Simulation summary

| Crystal | Space group | Method | Hole mass in the heaviest direction [mₑ] | Holes' distance to the next band at their edge [eV] | Electrons' least distance to the next band, among the states near their edge [eV] | Holes' least distance to the next band, among the states near their edge [eV] | Mean hole mass within the layers [mₑ] |
|---|---|---|---|---|---|---|---|
| Y<sub>2</sub>GeI<sub>2</sub> | P-3m1 | r²SCAN+rVV10 | 10.09 | 0.00 | 2.43 | 0.00 | 0.66 |